Calculated properties

formula, symmetry, system, functional, remark, result, experimental value
Mn2FeAl3, P4/mmm, (113) surface, DFT-r2SCAN, "on (113), N next to Mn, H to Al and Fe", r2SCAN NH3(g) dissociative chemisorption barrier 0.21 eV; r2SCAN activation energy for dissociation of adsorbed NH3 1.30 eV; energy of the NH3 dissociation transition state with the r2SCAN functional 0.207 eV, -
BaMg5Cu2, Immm, -, DFT-r2SCAN, -, lowest antisite pair formation energy 1.00 eV, -
RuHg7As8P8, P1, -, r2SCAN+rVV10, -, enthalpy of formation 0.12 eV/atom, -
LuYO3, P63/mmc, -, DFT-r2SCAN, -, elongation of the Wulff shape 1.43; flatness of the crystal's equilibrium form 1; fraction of the Wulff shape covered by the predominant {hkl} family 53 %; mean specific surface energy of the Wulff polyhedron 1.27 J m⁻²; nanoparticle formation energy (size 5 nm) -3.640 eV/atom; sphericity (Wulff construction) 0.923, -
GeNi2PPr, P4/nmm, -, DFT-r2SCAN, 4f moments left out, net spin moment 0.00 μB/atom, -
calcium metavanadate, Pbcn, -, DFT-r2SCAN, -, G 54 GPa; Young's modulus 139 GPa, -
InS, I4/mmm, -, DFT-r2SCAN, -, net spin moment 0.00 μB/atom, -
alpha-copper indium diselenide, -, -, r2SCAN+rVV10, -, enthalpy of formation -0.54 eV/atom, formation enthalpy -200 kJ/mol
BiLiMgO4, Imma, (211) slab, DFT-r2SCAN, -, specific surface energy 0.96 J m⁻², -
GdWSi, P4/nmm, -, DFT-r2SCAN, -, average vacancy-set energy 2.11 eV, -
Ti2GaN, P63/mmc, -, DFT-PBEsol, -, net spin moment 0.00 μB/atom, -
Be3O4Sr, P-62c, (10-10) slab, the study of adsorption in HSE06 (starting from r2SCAN's structures), -, adsorption energy E_ads of NH3 calculated with the HSE06 hybrid functional -0.82 eV, -